Calculated properties

When Cl replacing C paired with As replacing Si in 4H-silicon carbide (4H polytype, charge +2, on the Si site with 4 C at 1.89 to 1.90 Å and the C site with 4 Si at 1.89 Å) is calculated with DFT-r2SCAN (remark: such values missed their lab check), the initial-state C 1s core-level shift (CLS) in binding energy vs. pristine bulk, mean over 2 atoms 2.2 Å from the defect centre is 1.18 eV, the initial-state C 1s core-level binding energy shift relative to the pristine crystal for an atom 2.3 Å from the defect center is 1.44 eV, the initial-state Si 2p core-level shift (CLS) in binding energy vs. pristine bulk, mean over 3 atoms 3.0 Å from the defect centre is 1.64 eV, the initial-state C 1s core-level shift (CLS) in binding energy vs. pristine bulk, mean over 2 atoms 3.4 Å from the defect centre is 1.04 eV, the initial-state Si 2p core-level shift (CLS) in binding energy vs. pristine bulk, mean over 2 atoms 3.5 Å from the defect centre is 0.64 eV and the initial-state Si 2p core-level shift (CLS) in binding energy vs. pristine bulk, mean over 2 atoms 3.6 Å from the defect centre is 0.56 eV.
When substitutional S paired with substitutional Mg in cubic carbon in Fd-3m (charge -2) is calculated with DFT-r2SCAN (remark: such values missed their lab check; one k-point can split like atoms by about 0.3 eV), the initial-state C 1s ΔBE referenced to the defect-free host (1 atom, distance to defect center 2.8 Å, algebraic minimum over 2 nonequivalent sites at that distance) is -4.49 eV, the mean C 1s BE shift vs. defect-free bulk in the initial-state approximation (2 atoms 2.8 Å from the defect centre, higher-valued of 2 groups at this distance) is -1.29 eV, the initial-state C 1s core-level shift (CLS) in binding energy vs. pristine bulk, mean over 2 atoms 2.9 Å from the defect centre is -1.54 eV, the initial-state C 1s core-level shift (CLS) in binding energy vs. pristine bulk, mean over 2 atoms 3.1 Å from the defect centre is -1.44 eV and the initial-state C 1s core-level binding energy shift relative to the pristine crystal for an atom 3.2 Å from the defect center is -0.99 eV.